Simulation summary

At the r2SCAN meta-GGA level, caesium oxide (P4<sub>2</sub>/mnm) shows a relative energy of the fluorite form of -7 meV per atom.